Computed values

RuSrBa₂O₆ (space group #148), N_O, substituted fraction x = 1/24
functional: r2SCAN
remark: not the ground state
cell length a: 6.095 Å
lattice constant c: 14.60 Å
average distance from the impurity site to its closest neighbour: 1.689 Å
relative change in volume per atom: 0.366 %

monoclinic WZnO₄, Cd_Zn, substituted fraction x = 1/4
functional: r2SCAN
cell length a: 4.750 Å
b-axis lattice constant: 5.791 Å
lattice constant c: 4.957 Å
⟨dNN⟩ (dopant site, 6-fold coordination): 2.236 Å
relative change in volume per atom: 3.717 %

Al₄Ga₃ZnBa₂ (space group #21)
functional: r2SCAN
cell length a: 6.375 Å
b-axis lattice constant: 6.386 Å
lattice constant c: 11.06 Å

Y₄CSeS₂ (space group #10), Br_S (site 2 of 2), substituted fraction x = 1/8
functional: r2SCAN
cell length a: 6.731 Å
b-axis lattice constant: 3.840 Å
lattice constant c: 6.905 Å
⟨dNN⟩ (dopant site, 6-fold coordination): 3.103 Å
relative change in volume per atom: 1.209 %